| Formula | Symmetry | Theory | net magnetic moment μ [Bohr magnetons per atom] |
|---|---|---|---|
| trigonal Mn$_3$Te$_2$Se$_4$ | P3m1 | r2SCAN+rVV10 | 1.03 |